DFT results

[r2SCAN meta-GGA] Fe in Fm-3m, (111) surface, 15.7 Å film (remark: doubtful): surface energy = 2.97 J m-2; vs experiment: Fe (δ, Im-3m): mean surface energy = 1.91 J/m² (at melting point, in argon, zero creep)